Q: What does HSE06 give for interstitial H near the interface of nitrided SiO2 on the polar faces of 4H-SiC (1.0 Å into the 4H-SiC from interface 1, the Si face, (0001), of 4H-SiC against nitrided SiO2, bonded to 1 C + 1 Si at charge +1, bonded to 2 Si at charge -1) (remark: one site in one model; its depth differs with its charge)?
A: The total spin magnetisation in charge state -1 is 0.00 μB, the shortest bond length of the H atom, to Si, charge state -1 is 1.737 Å and the q<sub>IAO</sub>(H), charge state -1 is -0.31 e.